## hexagonal Y2Ag2Te (space group #187), constrained to the Y2Cu2Te lattice
HSEsol results
theoretical VBM–CBM gap: 0.00 eV

## cubic LaRu (space group #221), constrained to the YRu lattice
HSE results
theoretical VBM–CBM gap: 0.00 eV

## tetragonal GaAl5P6 (space group #115)
evGW@r2SCAN results
theoretical VBM–CBM gap: 2.50 eV

## tetragonal WNi3In2 (space group #123)
r²SCAN results
theoretical VBM–CBM gap: 0.00 eV

## TiMo3S2Se6 (space group P3m1), -3% biaxial strain in the (0001) plane
r2SCAN+rVV10 results
theoretical VBM–CBM gap: 0.00 eV

## monoclinic Sn2Ge3C (space group #8)
HSE results
theoretical VBM–CBM gap: 0.00 eV

## Mg3Sc3Zn2Al (space group P-62m), on the lattice of Mg3Y3Zn2Al
HSEsol results
theoretical VBM–CBM gap: 0.00 eV

## triclinic Cu2GaBTe3Se (space group #1)
HSE results
theoretical VBM–CBM gap: 1.57 eV

## Ti2B (space group R3m)
HISS results
theoretical VBM–CBM gap: 0.00 eV

## tetragonal ordered NaAl0.5Ga0.5S2 (space group #121), constrained to the Na2AlGaSe4 lattice
vdW-DF-C09 results
theoretical VBM–CBM gap: 2.43 eV

## rhombohedral SrZnC2O6 (space group #148), +1.5% isotropic strain within the (10-10) plane
DD-PBE0 results
theoretical VBM–CBM gap: 7.97 eV

## tetragonal Hf3SnO8 (space group #121)
HSE results
theoretical VBM–CBM gap: 5.59 eV